Calculated properties

orthorhombic PtRb$_2$S$_2$ in Immm, no. 71 was studied in DD-RSH-CAM, where its calculated lowest direct band-gap energy E$_{dir}$ equals 3.821 eV.
trigonal AlGa$_5$P$_4$As$_2$ in P3m1, no. 156 (+2% strain applied along the [11$\bar{2}$0] axis) was studied in HSE06, where its calculated lowest direct band-gap energy E$_{dir}$ equals 1.502 eV, its energy difference ΔE with respect to the unstrained lattice equals 3.232 meV per atom and its applied uniaxial stress (σ > 0 for tension) equals 2.369 GPa.